{"formula": "β-phase Si₃N₄(0001) covered by 6.0 OH and 6.0 NH per nm²", "case": "reaction O-H* + HfCl4 → O-HfCl3* + HCl at a full inhibitor layer of bis(dimethylamino)dimethylsilane (bound by SiMe2(NMe2)2 + H* → SiC4H12N* + C2H7N; 2.0 per nm²), in-plane cell area 1.50 nm², pressure of the gas 10 Pa", "xc": "transition-state theory on r2SCAN+rVV10", "remark": "not checked against measurements; the slab has a lower form; with estimated vibrations", "Arrhenius activation energy of the reaction from the adsorbed state at 250 °C [eV]": 1.39, "log10 of the forward prefactor in s⁻¹ at 250 °C, with the adsorbed state as the initial state": 13.1, "common logarithm of the forward reaction rate coefficient (per second, from the adsorbed state) at 250 °C": -0.3, "log10(k_rev/s⁻¹) at 250 °C": 10.4, "log10 of the reaction probability at 250 °C": -10.5}
{"formula": "amorphous SiO₂ with 4.1 OH per 100 Å² of surface", "case": "reaction O-H* + ZnEt2 → O-ZnEt* + C2H6 (ZnEt2 = diethylzinc) at a full inhibitor layer of (dimethylamino)trimethylsilane (bound by SiMe3(NMe2) + H* → SiC3H9* + C2H7N; 2.8 per nm²), in-plane cell area 1.45 nm², pressure of the gas 10 Pa", "xc": "transition-state theory on HSE06-D3(BJ)//r2SCAN+rVV10", "remark": "not checked against measurements; one patch of a glass that a learned potential made; the slab has a lower form; with estimated vibrations", "Arrhenius activation energy of the reaction from the adsorbed state at 250 °C [eV]": 1.05, "common logarithm of the forward reaction rate coefficient (per second, from the adsorbed state) at 250 °C": 1.2, "log10(k_rev/s⁻¹) at 250 °C": -5.3, "log10 of the reaction probability at 250 °C": -11.2}
{"formula": "Mo (110), bare", "case": "reaction [CH3O3S]* + MoCl5 → Cl* + [CH3O3S]MoCl4* at a full inhibitor layer of methanesulfonic acid (bound by MeSO3H → CH3SO3* + ½ H2; 5.9 per nm²), in-plane cell area 1.54 nm², pressure of the gas 10 Pa", "xc": "transition-state theory on rev-vdW-DF2//r2SCAN+rVV10", "remark": "not checked against measurements; each molecule is taken to wait as the bound ion; from a constrained structure, not a true saddle; includes a rearrangement of the surface; the adsorbed precursor is ionized, so this holds only at about one per cell; the top may be a constrained point on the way into the layer; with estimated vibrations", "Arrhenius activation energy of the reaction from the adsorbed state at 400 °C [eV]": 1.40, "common logarithm of the forward reaction rate coefficient (per second, from the adsorbed state) at 400 °C": 1.5, "log10(forward TOF / s⁻¹) at 400 °C, without the back reaction": -3.5}
{"formula": "clean TiN (100) facet", "case": "reaction Ru(PhEt)(Et-chd) → Ru(PhEt)* + Et-chd* (Ru(PhEt)(Et-chd) = (1-ethyl-1,4-cyclohexadiene)(ethylbenzene)ruthenium) at a full inhibitor layer of acetic acid (bound by AcOH → C2H3O2* + ½ H2; 5.6 per nm²), in-plane cell area 1.78 nm², pressure of the gas 10 Pa", "xc": "transition-state theory on r2SCAN+rVV10", "remark": "not checked against measurements; a structure isn't fully relaxed; from a constrained structure, not a true saddle; its electronic state is in doubt; with estimated vibrations", "Arrhenius activation energy of the reaction from the adsorbed state at 250 °C [eV]": 4.89, "log10 of the forward prefactor in s⁻¹ at 250 °C, with the adsorbed state as the initial state": 13.9, "common logarithm of the forward reaction rate coefficient (per second, from the adsorbed state) at 250 °C": -33.2}